At the r²SCANh level, Ca₂₃HfO₄₈PoW₇ (P1̄) shows a formation energy of -3.0 eV per atom.
According to r²SCAN+rVV10, (N2O)(CF4)2(PF5)5 (R3m) has a volume of 14 Å³ per atom.
At the r²SCAN level, Fe4AlSi3 (Im-3m) shows a formation energy of -0.3 eV per atom.
At the r²SCAN+rVV10 level, MoNb₂O₁₄S₂ (R3̄) shows a shear modulus of 39 GPa and a Young's modulus of 92 GPa.
At the r²SCAN+U level, FeMg₂O₈Ta₂ (C2/c) (remark: the magnetic order is undecided) shows a net magnetic moment of 0.3 μB per atom.
According to r²SCAN+rVV10, Ga2Ge2AsTe (R-3m) has a shear modulus of 29 GPa and a Young's modulus of 72 GPa.
At the optB86b-vdW level, 1T-niobium ditelluride (P3̄m1) shows a density of 7.29 g/cm³, an energy above competing phases of 42 meV/atom and a states at Fermi level of 0.73 per eV per atom. As measured, NbTe2 (C2/m) has a density of 7.6 g/cm³.
At the r²SCAN level, aluminum selenide (Cc) shows a shear modulus of 23 GPa and a Young's modulus of 56 GPa.